DFT results

CuFe₃Hf₄ (P4/mmm) was studied in DFT (r2SCAN), where its average interband contribution to Im(ε) in the 800–2500 nm range equals 33.
Within DFT (r2SCAN), V8C3N2 (C2/m) is found to have an average interband contribution to Im(ε) in the 800–2500 nm range of 41.